First-principles data

the reaction CH3C(CH)(O)C(CH)CH2* → CH3C(O)C(CH)CH2* + CH* on Ru(10-11); rev-vdW-DF2 (remark: this method missed its lab check); reaction barrier measured from the adsorbed reactant: 0.53 eV
reaction Mo((CH3)3CN)2* → Mo(CH3C(CH2)(CH3)N)((CH3)3CN)* + H* on Mo(321); RPBE//rev-vdW-DF2; reaction barrier measured from the adsorbed reactant: 0.50 eV